At the DFT (r2SCAN) level, V8Mn2Fe (C2/m, monoclinic) shows a mean atomic volume of 12.5 Å³/atom.

According to DFT (r2SCAN), YPd3Al2 (P6_3/mmc, hexagonal) has a mean atomic volume of 17.2 Å³/atom.

According to DFT (r2SCAN), Zr2ZnN (R-3m) has an unsigned quadrupole coupling constant (QCC) of Zn of 31.0 MHz, a maximum zinc nuclear quadrupole resonance (NQR) frequency of 9.30 MHz, a main component Vzz of the EFG tensor at N of -0.56 ×10²¹ V/m², an electric field gradient asymmetry η at the nitrogen nucleus of 0.00, an unsigned quadrupole coupling constant (QCC) of N of 0.278 MHz and a maximum nitrogen nuclear quadrupole resonance (NQR) frequency of 0.209 MHz.

According to r2SCAN+rVV10, Sr2MgBiSb (Cmc2_1, orthorhombic) has a mean atomic volume of 34.6 Å³/atom.